Within r2SCAN+rVV10, Zr3Co4Zn (R-3m) is found to have a magnetic moment per atom of 0.29 μB per atom.